Computed values

Ba₇Bi₃O₂ [I4/mmm]; r2SCAN+rVV10; unscreened plasma energy of free electrons: 1.83 eV; least unscreened plasma energy over polarisations: 1.21 eV; lowest plasmon: 7.62 eV; sunlight absorbed by an opaque piece: 70 %; daylight through a 10 nm film: 46 %; width of hyperbolic range: 0.00 eV